DFT results

Crystal & Space group & Method & Heat of formation [eV atom⁻¹] \\
\hline
K3NaFeCl6 & C2/c & r2SCAN+U+rVV10 & -2.0 \\